## Pt₃IrSi₂ (Cm, no. 8)
r2SCAN+rVV10 results
volume: 15 Å³ per atom